Simulation summary

According to r²SCAN (Freysoldt), defect complex of a threefold-coordinated vacancy and an adjacent yttrium impurity in HfO₂ at Δμ(O) = −3 eV has a first-electron thermal trap depth below the CBM of 1.70 eV and a relaxation energy (1st e⁻) of 1.02 eV.